First-principles data

the transition state for diffusion of S into the Ru(0001) surface, 1.7 S atoms/nm², between its most stable site on the surface and that 2.15 to 4.3 Å deep by rev-vdW-DF2 (remark: the saddle leads to a state with a displaced host atom) => height of S above the clean surface's top atoms -2.82 Å, distance from S to the nearest Ru 2.11 Å
SiO2(101) (α-cristobalite, single SiOH: 4.9 nm⁻²), adsorbed product of the step O-Sb(OEt)2* + H2O → O-Sb(OH)(OEt)* + EtOH (earlier: Sb(OEt)3 binds at O-H and loses OEt as EtOH), adsorbed at a surface density of 0.61 × 10¹⁴ per cm² by r2SCAN on r2SCAN+rVV10 geometries (remark: the product may have lower forms) => shift of the vacuum level by the adsorbate (relative to the adsorbate-free surface) -0.57 eV
Y,Gd-codoped m-ZrO2 (P21/c), 3.12% Y and 3.12% Gd per cation site, compensating V_O on 1.56% of O sites, cell and ions relaxed to zero stress, single Zr30YGdO63 SQS cell by HSE06 (remark: not checked against measurements; 4f levels left out) => theoretical band gap (counting any defect levels) 5.24 eV
monoclinic hafnium oxide, pair made of a Nb-for-Hf substitution and a H interstitial defect, charge state -1, total spin 1/2, approximate point group C1 by DD-PBE0 on HSE06 geometries => net spin on all the H atoms -0.01 electrons, net spin on all the Hf atoms 0.04 electrons, net spin on all the Nb atoms 0.79 electrons, net spin on all the O atoms 0.18 electrons
hexagonal gallium nitride, pair made of a Mn-for-Ga substitution and a H interstitial defect, net spin moment: 3 μB for charge +2, 4 μB for charge +1 by HSE06 (remark: the pair isn't bound at some charges; such energies were too low in their lab check) => vertical emission energy if radiative (electron capture at charge +2) 2.19 eV, vertical photoionization energy (hole release from charge +2) 1.02 eV
La_Al substitutional defect at the 180° DW on (10-10) in wz-AlN, zigzag inversion domain wall IDB*, defect charge 0, one defect in every 185 Å² of wall plane, wall held planar throughout its motion by LDA on r2SCAN+rVV10 geometries (remark: not checked against measurements) => barrier for the same area of wall without the defect 5.791 eV
C on O's site near the interface of amorphous HfO2 on amorphous In3GaZn2O8, 0.5 Å into the amorphous In3GaZn2O8 from interface 1 by HSE06 (remark: one site in one model; one charge is only metastable; the glass itself may hold the carrier; includes a wider rearrangement of the stack; this method missed its lab check) => transition level above valence band of amorphous In3GaZn2O8 (+4/+3) 2.66 eV, transition level above valence band of amorphous In3GaZn2O8 (+2/-2) 2.96 eV, transition level above valence band of amorphous In3GaZn2O8 (+1/0) 2.67 eV, transition level above valence band of amorphous In3GaZn2O8 (0/-1) 2.80 eV
diamond cubic Si (space group Fd-3m), Rh on Si's site, neutral, 1 unpaired electron by r2SCAN + T-matrix and Boltzmann transport (remark: this method missed its lab check; leaves out scattering by the defect's spin or reorientation; rough, as its electronic state depends on the k-points) => threshold defect concentration (lowering the lattice thermal conductivity at 300 K by 10%) 9.8e+17 cm⁻³, threshold defect concentration (lowering the lattice thermal conductivity at 300 K by 50%) 2.7e+19 cm⁻³
clean Ge(100)-p(2×2) with buckled dimers, Ti atom (bonded to 4 N, and to Ge of the surface) of intact adsorbed Ti(NMe2)4, adsorbed at a surface density of 0.78 × 10¹⁴ per cm² by HSE06 ΔSCF on r2SCAN+rVV10 geometries (remark: its lab check passed, but had no case like this; its calibration, in a metal, may not carry over; less sure, as electrons probably drifted into a level that the hole pulls down; less sure for a transition metal in a compound) => core-level Ti 2p3/2 binding energy (from the vacuum level of the adsorbate-free surface, calibrated to one measured line) 460.44 eV
interstitial H near the interface of SiO2 on Si0.75Ge0.25(001) strained to Si, 0.6 Å into the amorphous SiO2 from interface 1, bonded to 1 Si at charge +1, bonded to 1 Si at charge -1 by r2SCAN (remark: one site in one model; one charge is only metastable; includes a wider rearrangement of the stack; its rebonding leaves an atom further out short of a bond; the same calculation in HSE06 missed its lab check) => transition level above valence band of Si0.75Ge0.25 (0/-1) 0.78 eV
the reaction MoI4* + Si* → MoI3* + SiI* on Mo/Si-terminated tetragonal MoSi2(110) by optB88-vdW//rev-vdW-DF2 (remark: this method puts whole depositions too far uphill) => reaction energy (each species adsorbed separately) 0.66 eV
initially clean Ir(100) after adsorption of 27.2 O atoms per nm², removal of one surface atom as IrO2(g), surface unit cell of 1.18 nm² by rev-vdW-DF2//r2SCAN+rVV10 (remark: not checked against measurements; a rebuilt layer, which a real surface needn't reach; an upper bound) => removal energy (at the easiest site found, with any ligands taken from the surface) 5.30 eV
gaseous YH3, name: yttrium trihydride by binary-encounter-Bethe (BEB) theory on G0W0 levels//ωB97X-D3(BJ) (remark: not checked against measurements) => electron-impact ionization rate coefficient (Maxwellian electrons, kT = 2 eV) 5.2e-16 m³/s, electron-impact ionization rate coefficient (Maxwellian electrons, kT = 3 eV) 3.5e-15 m³/s, electron-impact ionization rate coefficient (Maxwellian electrons, kT = 5 eV) 1.8e-14 m³/s, electron-impact ionization rate coefficient (Maxwellian electrons, kT = 10 eV) 7.1e-14 m³/s
gaseous Sb(NCO)3, name: tris(isocyanato)antimony by G0W0@ωB97X-D3(BJ)//ωB97X-D3(BJ) => binding energy of occupied level 1 (counted from the highest, with levels of like energy grouped) 10.9 eV
ScF3(100) (6-fold coordinated site), ligand transfer F* + Al(CH3)3 → CH3* + AlF(CH3)2, which hands CH3 to a top Sc atom (originally bonded to 6 F), surface unit cell of 1.62 nm² by transition-state theory on r2SCAN+rVV10 (remark: this method missed its lab check on barriers; a higher saddle may lie on the way; a lower path may exist; the products lie above the transition state) => log10 of the rate constant of crossing the barrier in s⁻¹ (from the adsorbed state, 150 °C) 5.9, log10 of the rate constant of crossing the barrier in s⁻¹ (from the adsorbed state, 250 °C) 7.0, log10 of the rate constant of crossing the barrier in s⁻¹ (from the adsorbed state, 350 °C) 7.8
zinc-blende GaP (space group F-43m), Nb on Ga's site, charge +1, spin 1/2, about D2d symmetry, nucleus: Ga with 4 P at 2.35 to 2.41 Å, 3.88 Å from the atom with the most spin, mean of 4 alike by PBEsol on HSE06 geometries => net spin on the atom (in its Voronoi cell) 0.000 electrons
hexagonal lanthanum oxide, pair made of an Al-for-La substitution and the O vacancy, charge -1, spin 1/2, on the O site with 4 La at a mean 2.39 Å, about Cs symmetry, nucleus: La with 7 O at 2.36 to 2.83 Å, 3.79 Å from the atom with the most spin, mean of 2 alike by r2SCAN on HSE06 geometries (remark: hardly checked against measurements for such a metal; the orbital term is left out, and may be large; the isotropic part lacks core polarization) => isotropic ¹³⁹La hyperfine coupling a -8.28 MHz, axial ¹³⁹La hyperfine coupling b (A∥ = a + 2b) 1.48 MHz
BAs (F-43m) with Zn on 6.25% of the B sites (2.3×10²¹ cm⁻³), periodic array of neutral dopants, at the undoped r2SCAN lattice, no spin-orbit coupling by LAK on r2SCAN geometries (remark: not checked against measurements) => shift on doping of the lowest level into which the valence band edge splits -1.244 eV, spectral weight of the lowest level into which the valence band edge splits 15 %, shift on doping of the second-lowest level into which the valence band edge splits 0.428 eV, spectral weight of the second-lowest level into which the valence band edge splits 80 %
bare Rh(111), ordered monolayer of the phosphonic acid C6H7O3P (R-PO(OH)2 → RPO3H* + ½ H2, R = phenyl), 3.22 molecules per nm², 1 per cell by optB88-vdW on rev-vdW-DF2 geometries (remark: this kind of calculation missed its lab check; such changes were mostly too negative; noisy by about 0.05 eV) => change in work function on coating -1.60 eV
reconstructed amorphous InGaZnO4 with OH, plus 5.2 HCl per nm², recoil ejection of ZnCl from the surface, single trajectory, 4.243 eV kick to the whole ZnCl group along the outward normal (1 Zn-O and 2 Zn-Cl surface bonds, Zn 1.47 Å below the topmost atom), 1.16 nm² cell at 0 K, fragment taken as the kicked atoms with the ligands they carried, less any lost on the way by r2SCAN molecular dynamics (remark: a learned potential made the glass) => force pulling the departing fragment back (at 19.3 fs) 2.07 eV/Å, force pulling the departing fragment back (at 40.3 fs) 2.38 eV/Å, force pulling the departing fragment back (at 65.8 fs) 2.13 eV/Å, force pulling the departing fragment back (at 106.3 fs) -0.10 eV/Å, force pulling the departing fragment back (at 154.3 fs) 1.01 eV/Å, force pulling the departing fragment back (at 223.3 fs) 0.10 eV/Å
interstitial H in the Si3N4/Si(111) interface region, d = 2.4 Å into Si from interface 1, 1-fold Si coordination for q = +1, 1-fold for q = -1 by HSE06 (remark: one site in one model; shallow levels aren't counted) => stable charge across the gap of Si 1 e
amorphous Si4O5N2, reaction Si-N + H2 → Si-H + H-N of one molecule with one Si-N bond, at one 1.84 Å bond picked for a low transition state and for a low product, with the attacked Si bonded to 3 O and 1 N, and the leaving N to 3 Si at angles of 110° and 142° to the bond, with the molecule beside it, before it reacts by r2SCAN+rVV10 (remark: a learned potential made the glass) => distance from the attacked Si to the leaving N 1.86 Å, distance from the attacked Si to the molecule's attacking H 2.55 Å, distance from the molecule's attacking H to the transferred H 0.74 Å, distance from the leaving N to the transferred H 2.41 Å
sphalerite-type ZnS(110) with one H2S for each top-layer Zn, one third of them dissociated into SH and H, surface S atom (bonded to H and Zn, and to O of the adsorbate; donating an H bond to S; 0.2 Å below the adsorbate-free surface's top heavy atom) beside reacted atomic O (turned into OH (with H from the slab, on S)), adsorbed at a surface density of 0.82 × 10¹⁴ per cm² by PBEsol ΔSCF on r2SCAN+rVV10 geometries (remark: its lab check passed, but had no case like this; the surface is metastable, as it has a lower form; other products may be lower; less sure, as electrons probably drifted into a level that the hole pulls down) => core-level S 2p3/2 binding energy (from the vacuum level of the adsorbate-free surface, calibrated to one measured line) 169.32 eV, core-level S 2p3/2 binding-energy shift (relative to the substrate's own line) 2.85 eV
bare α-Al2O3(1-102), surface Al atom (bonded to 5 O, and to Cl of the adsorbate; 0.2 Å below the adsorbate-free surface's top heavy atom; one of 2 alike) beside intact adsorbed HfCl4, coverage 0.82 per nm² by HSE06 ΔSCF on r2SCAN+rVV10 geometries (remark: its lab check passed, but had no case like this) => core-level Al 2p3/2 binding-energy shift (relative to the substrate's own line) 0.10 eV
oxidation of the Ge-Ge bond of cluster-model germanium, Ge(OH)3-GeH3, by H2O2 with added HCl in water, 3 explicit H2O added, c(etchant) = 1 mol/L, etchant parts already associated, alternative path other than the lowest, multistep oxidation by ωB97M-V/SMD//B3LYP-D4 (remark: this method missed its lab check; ωB97M-V's barriers for Ge and SiGe are far above those from measured etch rates) => Gibbs energy barrier at 25 °C (largest rise from the reactants or any minimum reached first) 111.8 kJ/mol
the gas-phase dissociative electron attachment e⁻ + WFCl4 → WCl4 + F⁻ by CCSD(T)//ωB97X-D3(BJ) (remark: not checked against measurements) => thermochemical threshold energy at 0 K 0.95 eV
isolated Au adatom at the A-type step (square microfacet) of Hf(0001) by PBEsol => distance to the nearest Hf atom (at the step's foot) 2.75 Å, magnitude of its Hirshfeld spin moment (at the step's foot) 0.00 μB
amorphous In-Ga-Zn-O (In:Ga:Zn = 10:1:1), In atom (with a share of the trapped electrons; neighbours O at 2.07, 2.09 and 2.20 Å; nearest metal In at 2.86 Å; 1.93 Å from the defect) at an O vacancy (charge 0; the missing O was bonded to 4 In; nearest metals In at 1.5 Å, In at 1.9 Å, In at 2.4 Å, In at 2.6 Å and In at 3.7 Å) by r2SCAN ΔSCF (remark: not checked against measurements; a learned potential made the glass; includes a lasting rearrangement of the glass) => core-level In 3d binding-energy shift (relative to its element's mean in the defect-free film) -0.08 eV
the reaction C2H5* → C2H4* + H* on Al/Ru-terminated RuAl(110) by harmonic transition-state theory on optB88-vdW//rev-vdW-DF2 (remark: the same calculation in rev-vdW-DF2 missed its lab check on barriers) => log10 of the forward rate constant in s⁻¹ (200 °C) 12.5, log10 of the forward rate constant in s⁻¹ (300 °C) 12.6, log10 of the forward rate constant in s⁻¹ (400 °C) 12.7, log10 of the backward rate constant in s⁻¹ (300 °C, per site at unit coverages) 7.7
water attack on the SiN_x model cluster Si(NH2)2(OH)-NHSiH3 in the aqueous phase with rupture of the Si–N bond, 1 additional explicit water molecule(s), neat water, associative pathway by ωB97M-V/SMD//B3LYP-D4 (remark: this method missed its lab check) => Gibbs energy of the reactant complex relative to the separated reactants (25 °C) 13.2 kJ/mol, Gibbs energy of the first transition state relative to the separated reactants (Si-O forms and 2 H transfers, 25 °C) 74.0 kJ/mol, Gibbs energy of the first intermediate relative to the separated reactants (adduct, 25 °C) -5.7 kJ/mol, Gibbs energy of the second intermediate relative to the separated reactants (adduct, 25 °C) 47.8 kJ/mol, Gibbs energy of the third intermediate relative to the separated reactants (adduct, 25 °C) 33.1 kJ/mol, Gibbs energy of the fourth transition state relative to the separated reactants (Si-N breaks, 25 °C) 35.1 kJ/mol